Simulation summary

[DFT-r2SCAN] monoclinic Hf2Zr4B3C [C2, monoclinic]: mean bond length at the C site for 6-fold coordination = 2.336 Å, mean bond length at the B site for 6-fold coordination = 2.400 Å